{"formula": "Ag2BeSnTe4", "sg": "I-4, No. 82", "xc": "r2SCAN+rVV10", "magnetic moment [μB/atom]": 0.00}
{"formula": "barium tritelluride", "sg": "P-421m, No. 113", "xc": "HSE06 hybrid DFT", "magnetic moment [μB/atom]": 0.00}
{"formula": "B31 nickel monosilicide", "xc": "r2SCAN meta-GGA", "magnetic moment [μB/atom]": 0.00}
{"formula": "CoGa4", "sg": "R-3m, No. 166", "xc": "r2SCAN meta-GGA", "magnetic moment [μB/atom]": 0.00}